{"formula": "a free-standing (101) film of 8 cation layers cut from polar orthorhombic (Pca21) HfO2", "case": "polar axis c, 1×2 cell, with 1 × (F⁻ added on the positive face and O replaced by F on the negative face) per 73 Å² cell", "xc": "r2SCAN+rVV10", "remark": "not checked against measurements", "interlayer relaxation between cation layers 7 and 8 relative to the bulk (numbered from the positive polar surface) [%]": -10.9}
{"formula": "freestanding (112)-oriented tetragonal ZrO2 (P42/nmc) thin film with a thickness of 16 cation layers", "case": "hkl relative to a 3.6 Å × 3.6 Å × 5.2 Å cell, unpassivated", "xc": "r2SCAN+rVV10", "remark": "this method missed its lab check", "relative change in interlayer spacing from the bulk value for cation layers 7 and 8 (layer 1 at the surface, mean of the two faces) [%]": 0.3, "relative change in interlayer spacing from the bulk value for cation layers 8 and 9 (layer 1 at the surface, mean of the two faces) [%]": 0.0}
{"formula": "freestanding Hf0.5Zr0.5O2 membrane with (111) faces and 8 cation layers, derived from the monoclinic P21/c polymorph", "case": "alternating planes of hafnium and zirconium, uptake of 4 H2O per 49 Å² cell on each face", "xc": "r2SCAN+rVV10", "remark": "not checked against measurements; sensitive to the arrangement of H", "expansion (+) or contraction (−) of the 7–8 cation layer spacing relative to bulk (numbering starts at the face with the higher vacuum level) [%]": 0.3}